When a short-circuited Pt(001)/PbTiO3(001)/Pt(001) capacitor with a tetragonal P4mm film (9 cation planes thick, ending in TiO2, fcc Pt strained to fit the film, abrupt single-domain model) is calculated with r²SCAN+rVV10 (remark: not checked against measurements; the film is so thin that its interfaces distort its middle; a band edge is near the Fermi level in r2SCAN+rVV10, so carriers may spill into the film), the out-of-plane polarization in the film's middle as a share of the bulk's is 80 %.

We ran r²SCAN+rVV10 on (0001)-oriented wurtzite AlN between shorted (111)-oriented platinum electrodes (tFE = 12 cation layers, Pt (FCC) strained to match the FE, single domain, abrupt metal/FE interfaces) (remark: not checked against measurements; an electrode reconstructed) and found that its out-of-plane polarization in the film's middle as a share of the bulk's is 100 %.

When a shorted capacitor of wurtzite AlN (0001) between Ti-ended TiN(111) electrodes (6 cation planes thick, rock-salt TiN strained to fit the film, abrupt single-domain model) is calculated with r²SCAN+rVV10 (remark: not checked against measurements; the film is so thin that its interfaces distort its middle), the out-of-plane polarization in the film's middle as a share of the bulk's is 101 %.

We ran r²SCAN+rVV10 on a shorted capacitor of wurtzite Al0.67Sc0.33N (0001) between Pt(111) electrodes (8 cation planes thick, ordered alloy with zigzag chains of the rarer cation, at -1% biaxial strain, fcc Pt strained to fit the film, abrupt single-domain model) (remark: not checked against measurements) and found that its out-of-plane polarization in the film's middle as a share of the bulk's is 101 %.

We ran r²SCAN+rVV10 on a short-circuited NiSi2(111)/ZrO2(111)/NiSi2(111) capacitor with a ferroelectric Pca2_1 film and Si-terminated electrodes (6-cation-plane slab, NiSi2 in the fluorite structure epitaxially strained to the slab, atomically abrupt contacts, no domain walls, zero of polarization at cubic fluorite) (remark: not checked against measurements; the electrode is strained by up to 5.6%) and found that its out-of-plane polarization in the film's middle as a share of the bulk's is 117 %.

We ran r²SCAN+rVV10 on a tetragonal P4mm BaTiO3(001) slab between two TiN(001) contacts held at the same potential (17 cation planes thick, ending in BaO, rock-salt TiN strained to fit the film, abrupt single-domain model) (remark: not checked against measurements; the electrode is strained by up to 6.1%; carriers spilled into the film in r2SCAN+rVV10, so barriers and fields reflect a pinned band edge, not the interface) and found that its out-of-plane polarization in the film's middle as a share of the bulk's is 107 %.

When a ferroelectric o-phase (Pca21) Hf0.5Zr0.5O2 (001) layer between two grounded W (110) contacts (8 cation planes thick, ordered alloy, bcc W strained to fit the film, abrupt single-domain model, polarization counted from cubic fluorite, with Ta in place of all the outermost cations and 1/2 O added for each outermost cation at its top interface, polarized away from the top interface) is calculated with r²SCAN+rVV10 (remark: not checked against measurements), the out-of-plane polarization in the film's middle as a share of the bulk's is 100 %.

We ran r²SCAN+rVV10 on a shorted capacitor of wurtzite Al0.75Sc0.25N (0001) between Zr-ended ZrB2(0001) electrodes (8 cation planes thick, ordered alloy with zigzag chains of the rarer cation, AlB2-type ZrB2 strained to fit the film, abrupt single-domain model) (remark: not checked against measurements; carriers spilled into the film in r2SCAN+rVV10, so barriers and fields reflect a pinned band edge, not the interface) and found that its out-of-plane polarization in the film's middle as a share of the bulk's is 106 %.

When a ferroelectric o-phase (Pca21) ZrO2 (001) layer between two grounded V (110) contacts (8 cation monolayers, bcc vanadium epitaxially strained to the film, atomically sharp interfaces, single domain, P measured from cubic fluorite) is calculated with r²SCAN+rVV10 (remark: not checked against measurements; a band edge is near the Fermi level in r2SCAN+rVV10, so carriers may spill into the film), the out-of-plane polarization in the film's middle as a share of the bulk's is 86 %.

When (0001)-oriented wurtzite Al0.86Sc0.14N between shorted (111)-oriented copper electrodes (film: 8 cation layers, single domain, alloy ordering: zigzag minority-cation chains, electrodes: FCC Cu strained to film, interfaces: abrupt) is calculated with r²SCAN+rVV10 (remark: not checked against measurements), the out-of-plane polarization in the film's middle as a share of the bulk's is 99 %.

When a short-circuited thin-film capacitor of (001)-oriented P4mm PbZr0.5Ti0.5O3 contacted by the RuO2 planes of two SrRuO3(001) electrodes (17 cation planes thick, ending in PbO, ordered alloy, cubic perovskite SrRuO3 strained to fit the film, abrupt single-domain model) is calculated with r²SCAN+rVV10 (remark: not checked against measurements), the out-of-plane polarization in the film's middle as a share of the bulk's is 90 %.

When a wurtzite-phase AlN(0001) film with top and bottom RuAl(110) electrodes shorted together (single-domain film of 8 cation layers, abrupt interfaces, CsCl-type RuAl coherently strained to the film) is calculated with r²SCAN+rVV10 (remark: not checked against measurements; the electrode is strained by up to 6.2%; an electrode reconstructed), the out-of-plane polarization in the film's middle as a share of the bulk's is 101 %.

When a short-circuited capacitor of tetragonal P4mm PbTiO3(001) with Co-terminated CoAl(001) electrodes (17 cation layers, PbO-terminated, CsCl-type CoAl strained to match the film, abrupt interfaces, single domain) is calculated with r²SCAN+rVV10 (remark: not checked against measurements; carriers spilled into the film in r2SCAN+rVV10, so barriers and fields reflect a pinned band edge, not the interface), the out-of-plane polarization in the film's middle as a share of the bulk's is 90 %.

We ran r²SCAN+rVV10 on (0001)-oriented wurtzite AlN between shorted (111)-oriented gold electrodes (tFE = 8 cation layers, Au (FCC) strained to match the FE, single domain, abrupt metal/FE interfaces) (remark: not checked against measurements; the electrode is strained by up to 6.6%) and found that its out-of-plane polarization in the film's middle as a share of the bulk's is 98 %.

When a ferroelectric o-phase (Pca21) Hf0.5Zr0.5O2 (001) layer between two grounded Mo (110) contacts (8 cation planes thick, ordered alloy, bcc Mo strained to fit the film, abrupt single-domain model, polarization counted from cubic fluorite, with 1/2 O added and 1/2 H added for each outermost cation at its top interface, polarized away from the top interface) is calculated with r²SCAN+rVV10 (remark: not checked against measurements), the out-of-plane polarization in the film's middle as a share of the bulk's is 95 %.

We ran r²SCAN+rVV10 on a shorted capacitor of polar (Pca21) HfO2 (111) between Al(111) electrodes (6 cation planes thick, fcc Al strained to fit the film, abrupt single-domain model, polarization counted from cubic fluorite) (remark: not checked against measurements) and found that its out-of-plane polarization in the film's middle as a share of the bulk's is 105 %.